Computed values

Calculations on a surface Si atom (bonded to 4 Ni and Si, and to Cl of the adsorbate; level with the adsorbate-free surface's top heavy atom) beside intact adsorbed WOCl4 on NiSi(010) (clean surface, Pnma indexing, b = shortest axis) (adsorption density 0.89 nm⁻²) with r²SCAN on r²SCAN+rVV10 geometries (remark: the thin slab distorts; the surface is metastable, as it has a lower form; at best metastable, as a reacted form is lower) yield a Bader charge of Si (ground state) of 0.72 e and a Bader charge of Si (with the core hole, counting its charge) of -0.07 e.
Calculations on randomly placed Hf vacancies in HfAl [Cmcm] (6.2 per 100 lattice sites, or 12% of the Hf sites) with r²SCAN on PBEsol geometries yield a rough share of the projected density of states at the Fermi level (on Hf) of 91 % and a rough share of the projected density of states at the Fermi level (on Al) of 9 %.
With binary-encounter-Bethe (BEB) theory on Hartree-Fock orbitals with an ωB97M-V threshold, we obtain for gaseous InCl2(OtBu) (name: (tert-butoxo)dichloroindium) (remark: not checked against measurements) a total electron-impact ionization cross section at 12 eV of 0.214 Å², a total electron-impact ionization cross section at 15 eV of 1.84 Å², a total electron-impact ionization cross section at 20 eV of 6.44 Å², a total electron-impact ionization cross section at 30 eV of 13.2 Å², a total electron-impact ionization cross section at 50 eV of 19.2 Å² and a total electron-impact ionization cross section at 70 eV of 20.8 Å².
With rev-vdW-DF2//r²SCAN+rVV10, we obtain for the removal of one surface atom as H2O(g) on rearranged OH-terminated amorphous SiO2 after adsorption of 5.5 HF/nm² (cell area 1.45 nm²) (remark: not checked against measurements; a rebuilt layer, which a real surface needn't reach; an upper bound; one patch of a glass that a learned potential made) a removal energy (at the easiest site found, with any ligands taken from the surface) of 0.59 eV.
With r²SCAN + Boltzmann transport with a constant mean free path, we obtain for CsGa7 [R-3m] (r2SCAN lattice parameters and atomic positions) (remark: not checked against measurements) a transverse orbital magnetoresistance Δρ/ρ (averaged over three axes, with field times mean free path at 100 T nm) of 2.5 %, a transverse orbital magnetoresistance Δρ/ρ (averaged over three axes, with field times mean free path at 1000 T nm) of 83 %, a longitudinal orbital magnetoresistance Δρ/ρ (averaged over three axes, with field times mean free path at 100 T nm) of 1.1 % and a longitudinal orbital magnetoresistance Δρ/ρ (averaged over three axes, with field times mean free path at 1000 T nm) of 20 %.
With TASK, we obtain for interstitial O near the a-HfO2/a-InGaZn4O7 interface (3.1 Å into the amorphous InGaZn4O7 from interface 1, bonded to 1 Ga + 1 In + 2 Zn at charge 0, bonded to 1 Ga + 1 In + 2 Zn at charge -2) (remark: one site in one model; shallow levels aren't counted; includes a wider rearrangement of the stack) a stable charge with the Fermi level at the VBM of amorphous InGaZn4O7 of 0.00 e and a stable charge with the Fermi level at the CBM of amorphous InGaZn4O7 of -2 e.
Calculations on Nb3Be2 [P4/mbm] (r2SCAN structure) with r²SCAN yield a mean Fermi velocity of 3.83 ×10⁵ m/s.
With r²SCAN, we obtain for an O atom (bonded to 1 In, 1 Ga and 1 Zn; 3.77 Å from the defect) at interstitial H (charge -1; as H on metal; nearest metals Zn at 1.6 Å, Ga at 2.0 Å, Zn at 2.2 Å, Zn at 2.8 Å and Ga at 2.9 Å) in a-InGaZnO4 (cooling rate 3 K/ps) (remark: such values missed their lab check; a learned potential made the glass; usually not the lowest form at this charge) a quadrupole coupling C_Q of ¹⁷O of 4.42 MHz and a field-gradient asymmetry η of 0.43.
With LC-ωPBE-D3(BJ)/SMD//B3LYP-D4, we obtain for HF attack on a Si(CH3)2(NH2)-NHSiH3 cluster representing SiCN with Si–N bond rupture in aqueous medium (3 additional explicit H₂O, etchant at 1 mol L⁻¹, alternative pathway (associative) rather than the lowest found) (remark: this method missed its lab check; ωB97M-V's Si-N barriers are far below those from measured etch rates) a Gibbs energy barrier at 25 °C (largest rise from the reactants or any minimum reached first) of 65.6 kJ/mol.
With r²SCAN+rVV10, we obtain for aniline adsorbed on OH-passivated 4H-SiC(0001) (one Si–OH bond per topmost Si) (supercell area of 0.98 nm²) (remark: on the hexagonally stacked one of this polytype's two terraces) a shortest distance from the molecule's N to the surface's H of 1.82 Å and a net Bader charge of the adsorbed molecule of 0.08 e.
Calculations on Al on Si's site next to Au on Si's site in diamond cubic Si [Fd-3m] (charge +1, spin 1/2, about Cs symmetry, nucleus: Si with 3 Si at 2.34 to 2.36 Å and 1 Al at 2.42 Å, 6.13 Å from the atom with the most spin) with HSE (remark: the isotropic part lacks core polarization) yield an isotropic ²⁹Si hyperfine coupling a of -16.3 MHz and an axial ²⁹Si hyperfine coupling b (A∥ = a + 2b) of -5.72 MHz.
Calculations on the gas-phase dissociative ionization e⁻ + TeMe(SiH3) → TeMe + SiH3⁺ + 2 e⁻ with B2GP-PLYP-D3(BJ)//ωB97X-D3(BJ) (remark: not checked against measurements) yield a thermochemical threshold energy at 0 K of 10.61 eV.
With r²SCAN ΔSCF, we obtain for an O atom (neighbours In at 2.17 Å (which has 6 O), In at 2.18 Å (5 O), In at 2.19 Å (5 O), In at 2.24 Å (6 O)) in amorphous indium gallium zinc oxide with an atomic ratio of In:Ga:Zn = 2:1:1 (defect-free, melt-quenched sample 3) (remark: not checked against measurements; a learned potential made the glass) a core-level O 1s binding-energy shift (relative to its element's mean in the defect-free film) of -0.40 eV.
With DD-r²SCAN, we obtain for a fluorine-for-oxygen substitution in magnesium monoxide (MgO) [Fm-3m] (ground-state configuration in each charge state) (remark: not checked against measurements) a relaxation volume (charge +1, Fermi level at the valence band top) of 1.7 Å³, a relaxation volume (charge +1, Fermi level at the conduction band bottom) of 12.1 Å³, a slope of the formation energy with tensile biaxial strain in the (001) plane (charge +1, Fermi level at the valence band top) of -27 meV/% and a slope of the formation energy with tensile strain under uniaxial stress along [110] (charge +1, Fermi level at the valence band top) of -13 meV/%.
With r²SCAN+rVV10, we obtain for wurtzite-type ZnO with magnesium substituted on 66.7% of the cation sites ((0001) thin film under -2% biaxial strain, one quasirandom Mg32Zn16O48 supercell) a density of 3.895 g/cm³, an effective polar phonon frequency (perpendicular to c) of 499 cm-1 and an effective polar phonon frequency (along c) of 463 cm-1.
Calculations on interstitial H at the Σ5 (310)[001] STGB in CaF2-type CoSi2 (1 solute atom per 0.89 nm²) with r²SCAN (remark: not checked against measurements; the host has moments that may be an artifact; the fracture surfaces are metastable) yield a Rice-Wang change in the work of separation per solute atom (negative if embrittling) (solute at its most stable site on either fracture surface) of -0.63 eV, a change in the work of separation per area (solute at its most stable site on either fracture surface) of -0.11 J/m² and a free-surface segregation energy from an interstitial site in bulk CoSi2 (negative if bound) (solute at its most stable site on either fracture surface) of -1.46 eV.
With r²SCAN+rVV10, we obtain for a shorted capacitor of wurtzite Al0.75Sc0.25N (0001) between Cr(111) electrodes (8 cation planes thick, ordered alloy with zigzag chains of the rarer cation, bcc Cr strained to fit the film, abrupt single-domain model) (remark: not checked against measurements; the electrode is strained by up to 7.1%; an electrode reconstructed) an out-of-plane polarization in the film's middle as a share of the bulk's of 99 %.
Calculations on the aqueous equilibrium [Fe(H2O)6]³⁺ + C10H12N2O8⁴⁻ ⇌ [Fe(C10H12N2O8)(H2O)]⁻ + 5 H2O (ligand, in any protonation state: ethylenediaminetetraacetate) with r²SCAN-D4/SMD//B3LYP-D4 with 12 explicit outer waters (remark: the same calculation in ωB97M-V/SMD missed its lab check; the method's mean absolute error on like measurements is 1.9 log units; a ligand is largely a radical, so the oxidation state is only formal) yield a log10 of the binding constant at 25 °C of 46.9.
Calculations on gaseous Re(NH2) (name: amidorhenium) with B2GP-PLYP-D3(BJ)//ωB97X-D3(BJ) (remark: not checked against measurements) yield a vertical ionization energy of 7.24 eV, an adiabatic ionization energy of 7.20 eV and a vertical electron affinity of 0.47 eV.
Calculations on a free-standing (211) film of 5 cation layers cut from antipolar orthorhombic (Pbca) ZrO2 (indexed on a 10.1 × 5.3 × 5.1 Å cell, with 8 H2O taken up on each face per 91 Å² cell) with PBEsol on r²SCAN+rVV10 geometries (remark: not checked against measurements) yield an energy relative to the bulk monoclinic (P21/c) phase and free H2O at 0 K of -63.0 meV per cation and an energy of the crystal that it was cut from relative to the bulk monoclinic (P21/c) phase of 41.0 meV per cation.
With r²SCAN+rVV10, we obtain for SiH2 precursor or reactant on a fluorinated α-Al2O3(0001) surface with 15.3 bridging fluorine atoms per nm² (coverage 0.73 per nm², reacted: SiH2F (with F from the surface, on Al)) (remark: not checked against measurements; other products may be lower) a reactive adsorption energy from the gas (negative if exothermic) of -0.61 eV.
With r²SCAN, we obtain for Mo Σ5 (001) twist GB (bcc) with F (solute at its minimum-energy site, area per solute 0.99 nm²) a shortest F-Mo distance from the solute of 2.28 Å, a Bader charge of the F solute of -0.83 e and a Voronoi volume of the F solute of 12.5 Å³.
With r²SCAN-D4//ωB97X-D3(BJ), we obtain for the reaction SiOI(g) + e⁻ → SiI⁺(g) + O(g) + 2e⁻ (remark: not checked against measurements) a thermochemical threshold energy at 0 K of 13.19 eV.
Calculations on gaseous MoCp2Cl2⁻ (doublet, in loosely held pieces, anion of: dichlorobis(cyclopentadienyl)molybdenum) with B2GP-PLYP-D3(BJ)//ωB97X-D3(BJ) yield an electronic energy of the quartet relative to the doublet of 0.53 eV.